Formula; Space group; Case; Functional; Remark; Result
InScPt2Ga2; P-3m1, No. 164; pressure: 7.5 GPa; HSE06; -; N(E) within ~0.2 eV of EF 0.311 states/eV per atom
ordered Mg0.6Hg0.4Se; I-4m2, No. 119; -; GGA-PBEsol; -; "elastic constant C13 43.49 GPa; elastic constant C33 56.20 GPa; elastic constant C44 21.90 GPa; ν_VRH 0.364; longitudinal sound velocity vl (polycrystalline) 3.597 km/s; polycrystalline shear wave velocity 1.662 km/s"
LiCa2AgCl6; R3, No. 146; pressure: 0.5 GPa; GGA-PBEsol; -; "optical absorption threshold at 10 per micron 4.985 eV; reflectance at 589 nm 10.11 %; n at 589 nm 1.932; optical extinction coefficient at a wavelength of 589 nm 0.000; n at 193 nm 2.473; optical extinction coefficient at a wavelength of 193 nm 0.703"
In3Ga5Se5S3; P3m1; +0.75% biaxial strain in the (0001) plane; HSE06+D3(BJ); -; calculated bandgap energy 1.50 eV
HfZrAg; P4/nmm, No. 129; -; LDA; doubtful: it includes the strain energy of another functional's geometry; formation enthalpy -0.12 eV atom⁻¹
Li10GeP2S12; P42mc, No. 105; -; r²SCAN; -; electron effective mass m* 0.47 m₀
Cd7STe6; R3m; -; GGA-PBEsol; -; hole effective mass mh* harmonically averaged over directions 0.131 m₀
TbPt4Au; F-43m, No. 216; -; PET-OMat-S (machine-learned potential); -; "Voigt–Reuss–Hill shear modulus 59.29 GPa; VRH Young's modulus 159.7 GPa; elastic constant C11 235.8 GPa; elastic constant C12 141.8 GPa; elastic constant C44 69.28 GPa; ν_VRH 0.346"